DFT results

La3Au2Sb3 (space group P-6m2); r2SCAN+rVV10; volumetric mass density: 8.42 g/cc; cohesive energy: 4.77 eV atom⁻¹; total DOS at the Fermi energy: 0.025 per eV per atom
intermetallic LiIrPtIn4 (space group P4/mmm); r²SCAN; magnetic moment per atom: 0.00 μB per atom